Computed values

(11-20)-oriented ordered Ga0.5Al0.5Sb surface (space group R3m) by r2SCAN+rVV10 -> surface energy per unit area 0.7 J/m²